Computed values

1. MgGeTe2(0001) surface [#164]: r2SCAN+rVV10 surface energy 0.42 J/m2
2. AgPb3Se4 [#140]: r2SCAN+rVV10 volume 27.2 Å³/atom
3. ZrPd2Au [#139]: r2SCAN theoretical band gap 0.00 eV
4. As2O3 [Cmc21]: r2SCAN energy above competing phases 34 meV/atom
5. barrier layer of 2 nm TiN whose Σ5(210) grain boundaries are stuffed with oxygen: our DFT code (PBE) with saddles log10 of the lifetime in hours -0.35, solution energy of copper 0.380 eV, migration barrier of copper 0.887 eV, boundary energy 1.48 J/m²
6. 4H polytype of SiC containing 10^19.2 Al dopant atoms/cm³ after growth at 2200 °C with anion share 1: VASP (PBEsol) log10 of the holes per cm³ 18.44, log10 of the solubility per cm³ 20.70, supersaturation -1.21 eV
7. KCdCl3 [Pnma]: r2SCAN+rVV10 density 3.42 g/cm³, energy above competing phases -29 meV/atom, cohesive energy 3.06 eV/atom; vs observed: density 3.33 g/cm³ (E24)
8. ATO-type GaPO4 with Cd and a proton: our DFT code (rVV10) binding of NH3 124 kJ/mol, binding of H2O 78.9 kJ/mol, density 2.98 g/cm³, largest sphere that passes 3.6 Å